First-principles data

Cu2HgSnSe2S2 [Fmm2]
functional: SOGGA
calculated Eg: 0.00 eV